{"compound": "amorphous In-Ga-Zn oxide (In:Ga:Zn = 2:1:1)", "system": "O atom (bonded to 2 In and 1 Ga; 2.61 Å from the defect) at interstitial H (charge -1; as H on metal; nearest metals In at 1.8 Å, In at 1.9 Å, Ga at 2.8 Å, In at 3.4 Å and Ga at 3.5 Å)", "method": "r2SCAN", "remark": "not checked against measurements; a learned potential made the glass; usually not the lowest form at this charge; without the cell's charged background, about 0.2 eV higher per unit of positive charge; with the core hole its sign may differ", "initial-state O 1s binding energy relative to the average for oxygen in the defect-free film [eV]": -0.39, "O 1s BE shift (initial state only, same atom, defective minus pristine) [eV]": -0.40}
{"compound": "amorphous InGaZnO₄", "system": "O atom (bonded to 1 In and 2 Ga; 2.07 Å from the defect) at an O vacancy holding two H (charge +2; as one H on metal and a hydroxyl; the missing O was bonded to 1 Ga and 3 Zn; nearest metals Zn at 1.8 Å, Zn at 1.9 Å, Zn at 2.7 Å, Ga at 3.1 Å and In at 3.4 Å)", "method": "r2SCAN", "remark": "not checked against measurements; a learned potential made the glass; without the cell's charged background, about 0.2 eV higher per unit of positive charge; with the core hole its sign may differ", "initial-state O 1s binding energy relative to the average for oxygen in the defect-free film [eV]": -0.03, "O 1s BE shift (initial state only, same atom, defective minus pristine) [eV]": 0.26}